Computed values

Mo2S2SeTe, sheet by DFT-LDA (remark: doubtful) => electron affinity 4.46 eV